LDA predicts that In-site Mg (Mg_In) (site 1 of 6) in In6N3PAs2 (space group P3m1) (1 in 18) has a N(E) within ~0.4 eV of EF of 0.161 states/eV per atom.
PBEsol gives Hf4Ir3Cu (space group Pmm2) a N(E) within ~0.4 eV of EF of 0.615 states/eV per atom.
r2SCAN gives P-site C (C_P) (site 4 of 8) in Ta3Nb5P8 (space group Cm) (1 in 16) a N(E) within ~0.4 eV of EF of 0.295 states/eV per atom.
vdW-DF3-opt1 gives SrAu3Ge (space group C2/m) (remark: doubtful: the average over energy may be far from the value at the Fermi level itself, and can even change the other way) a N(E) within ~0.4 eV of EF of 0.376 states/eV per atom.
PBEsol predicts that ScAuAl (space group P-62c) has a N(E) within ~0.4 eV of EF of 0.461 states/eV per atom.
r2SCAN gives AgCu2AuSn2 (space group C2/c) a N(E) within ~0.4 eV of EF of 0.318 states/eV per atom.
BEEF-vdW predicts that Rh-site Ni (Ni_Rh) (14-fold site) in Hf4Rh3Zn (space group I4/mmm) (1 in 12) has a N(E) within ~0.4 eV of EF of 0.740 states/eV per atom.
r2SCAN predicts that ScVPd14 (space group P4/mmm) has a N(E) within ~0.4 eV of EF of 1.070 states/eV per atom, a spin polarisation in the vicinity of the Fermi level of 16.85 % and a max. atomic spin moment ms of 1.705 μ_B.
HSE06 predicts that C substituting for N (next to 3 Hf and 3 Zr) in Hf3Zr5N8 (space group R-3m) (1 in 16) has a N(E) within ~0.4 eV of EF of 0.263 states/eV per atom.
PBEsol gives a neutral Sb vacancy in ErPtSb (space group F-43m) (24-atom cell) a N(E) within ~0.4 eV of EF of 1.854 states/eV per atom, a spin polarisation in the vicinity of the Fermi level of -85.21 %, a total magnetic moment per cell of 21.6 μ_B and a max. atomic spin moment ms of 2.631 μ_B.
r2SCAN gives NbAl2 (space group P2/m) a N(E) within ~0.4 eV of EF of 0.385 states/eV per atom.
r2SCAN gives a neutral Pt vacancy (V_Pt) (next to 4 Al and 8 Pt) in ZrPt6Al (space group P4/mmm) (32-atom cell) a N(E) within ~0.4 eV of EF of 0.411 states/eV per atom.
MGGAC predicts that Ga-site Sn (Sn_Ga) (site 2 of 2) in Sr5Ga2Bi (space group I4/mcm) (25% Sn) has a N(E) within ~0.4 eV of EF of 0.648 states/eV per atom.
SG4 gives a neutral Cr-on-As antisite (Cr_As) in Cr3As (space group Pm-3n) (32-atom cell) a N(E) within ~0.4 eV of EF of 0.899 states/eV per atom.
PBEsol gives Al-site Zn (Zn_Al) in Ag2CuAl (space group P4mm) (1 in 8) a N(E) within ~0.4 eV of EF of 0.256 states/eV per atom.
N12-SX predicts that Au3In (space group Pm-3m) (remark: doubtful) has a N(E) within ~0.4 eV of EF of 0.286 states/eV per atom.